DFT results

Q: What does GFN1-xTB (tight binding) give for trigonal Mo2SSe3 (#156) (remark: doubtful: it relaxed to a cell whose proportions differ from the given one's by over 8%)?
A: The volume is 19.6 Å³/atom.

Q: What does DFT-PBE give for tetragonal Ba3CdP2O (#123) (on the lattice of Ba3ZnP2O)?
A: The mean distance to the nearest neighbour is 2.523 Å and the mean distance from the Cd site to its 2 nearest neighbours is 2.343 Å.

Task: estimate the PBE+U result for Gd4NiGa6Si6 (Im-3m).
Answer: magnetic moment 0.00 μB/atom

Task: estimate the PET-OMat-S+D3(BJ) (machine-learned potential) result for NbAs2 (C2/m) (+1% uniaxial strain along [100], other dimensions held).
Answer: energy relative to the unstrained cell 1.552 meV/atom and uniaxial stress, positive in tension 2.742 GPa

Task: estimate the DFT (r2SCAN) result for an atomically thin sheet of yttrium oxybromide (on the lattice of SbOBr).
Answer: ionization potential 7.54 eV

In experiments on unstrained HFeO2 (α (goethite), Pnma), the ordered moment is 4 μB (for Fe).
Task: estimate the DFT-PBEsol result for orthorhombic HFeO2 (#31) (+0.8% biaxial strain in the (001) plane).
Answer: density of states within about 0.2 eV of the Fermi level 0.471 states/eV per atom, spin polarisation near the Fermi level -99.57 %, largest spin moment on one atom 0.914 μB, energy relative to the unstrained cell 0.954 meV/atom and mean in-plane stress, positive in tension 3.030 GPa

Task: estimate the DFT-PBE result for In2GaAlO6 (R3) (+3% uniaxial strain along [0001]).
Answer: lattice constant a 5.237 Å, lattice constant c 14.21 Å, density 6.233 g/cm³, mean distance to the nearest neighbour 1.979 Å, shortest distance from O to its first shell of neighbours 1.908 Å and longest distance from O to its first shell of neighbours 2.288 Å

Task: estimate the DFT-PBEsol result for orthorhombic HfZrN (#65) (-2.4% biaxial strain in the (100) plane).
Answer: volume 14.9 Å³/atom

Task: estimate the HSE06@PBE result for an atomically thin sheet of Al4Se3S.
Answer: ionization potential 6.32 eV

Q: What does Stillinger-Weber (force field) give for trigonal CdZn5S6 (#156) (+3% biaxial strain in the (0001) plane)?
A: The volume is 21.2 Å³/atom.

Q: What does DFT (LDA) give for Pb3SeO6 (P21/m)?
A: The volume is 16.2 Å³/atom.

Q: What does DFT (r2SCAN) give for trigonal SiSn (#156) (-1.5% biaxial strain in the (0001) plane)?
A: The calculated smallest direct gap is 0.674 eV.

Q: What does PET-MAD-S 1.6 (machine-learned potential) give for hexagonal InBN2 (#187) (remark: doubtful: it includes the strain energy of another functional's geometry)?
A: The formation energy is 1.09 eV/atom.

Q: What does DFT-PBEsol give for tetragonal Ru2Co3Ni3 (#115) (on the lattice of Fe2Co3Ni3)?
A: The mean distance to the nearest neighbour is 2.456 Å and the mean distance from the Ru site to its 12 nearest neighbours is 2.465 Å.

Task: estimate the DFT-PBEsol result for orthorhombic Sn2GeC (#24) (+2.4% biaxial strain in the (001) plane).
Answer: lattice constant a 5.689 Å, lattice constant b 5.847 Å, lattice constant c 10.23 Å, density 6.284 g/cm³, mean distance to the nearest neighbour 2.261 Å and shortest distance from Sn to its first shell of neighbours 2.236 Å

Task: estimate the DFT (r2SCAN) result for triclinic Na4CuPdF8 (#2) (+1.6% biaxial strain in the (100) plane).
Answer: largest spin moment on one atom 0.764 μB